Calculated properties

| compound | space group | case | functional | remark | formation energy [eV atom⁻¹] |
|---|---|---|---|---|---|
| cubic AlAuTi | #216 | - | PET-OMAD-S (machine-learned potential) | - | -0.5 |
| tetragonal RhRuCaC₂ | #119 | - | r2SCAN+SOC | - | 0.0 |
| monoclinic CaKBrI₂ | #11 | - | r2SCAN+D3(BJ) | doubtful: it includes the strain energy of another functional's geometry | -2.1 |
| monoclinic VHf₃S₄Se₄ | #6 | ultrathin sheet, layer number N = 1 | r2SCAN+D3(BJ) | - | -1.4 |
| K4NiO4 | C2/m | - | HSE06 | - | -1.1 |
| tetragonal Nb₅Se₄ | #87 | - | PBEsol | - | -0.8 |
| hexagonal SnPdAg₂ | #187 | - | PBEsol | - | 0.1 |
| monoclinic ordered MgAcGeI₀.₇₅Br₀.₂₅ | #6 | - | PET-OMat-S (machine-learned potential) | doubtful: it includes the strain energy of another functional's geometry | -1.0 |